First-principles data

- Mo substituting for Ru at the coincidence interface of RuAl(110) with Ta-terminated WC-type TaN(0001), one solute atom per 1.51 nm², matched at 6:10 surface cells, rotated by 24.7°, TaN strained by 1.6% and -0.5%: r2SCAN meta-GGA (remark: not checked against measurements; an idealized interface, with no sites tried inside the TaN; its electronic state is unsure; the host has moments that may be an artifact; the conductor would break within itself first) surface segregation energy from a substitutional site in bulk RuAl to the TaN fracture surface (negative if favorable) 0.30 eV